| Crystal | Space group | Method | DOS effective mass of electrons m$_{de}$ [m0] | Lightest principal electron mass [m0] | Electron effective mass in the heaviest direction [m0] | Splitting between the lowest and next conduction bands at the conduction band minimum [eV] | Hole DOS mass [m0] | Hole effective mass in the lightest direction [m0] |
|---|---|---|---|---|---|---|---|---|
| hexagonal NaSrP | P$\bar{6}$2m | DFT-r2SCAN | 0.40 | 0.16 | 0.77 | 0.18 | 0.77 | 0.23 |
| Ca2InTe2I3 | P3m1 | r2SCAN+rVV10 | 0.37 | 0.18 | 4.24 | 2.46 | 2.84 | 1.02 |